DFT results

* tetragonal Sc$_2$CoSi$_2$(100) slab (space group #127), 9.1 Å film: r2SCAN meta-GGA calculated band gap 0.0 eV
* rhombohedral Ba$_3$NiO$_4$ (space group #167), $\mathrm{B_{Ni}}$ defect, 1 in 4: HSE03 calculated width of the largest electronic gap close to E$_F$ 0.906 eV, calculated HOMO-LUMO energy gap ΔE$_{HL}$ 0.588 eV, M$_{tot}$ per cell 5 μB, largest on-site spin moment 1.522 μB